Calculated properties

Q: What does RPBE ΔSCF on r2SCAN+rVV10 geometries give for a surface Ti atom (bonded to 5 N, and to O of the adsorbate; 0.1 Å above the adsorbate-free surface's top heavy atom) beside reacted SOCl2 (split into OS (on Ti) and 2 × Cl (on Ti)) on clean TiN(100) surface (coverage 0.86 per nm²) (remark: its lab check passed, but had no case like this; its calibration, in a metal, may not carry over; other products may be lower)?
A: The Ti 2p3/2 core-level binding energy (CLBE, Fermi-level reference, aligned to one measured peak) is 455.29 eV.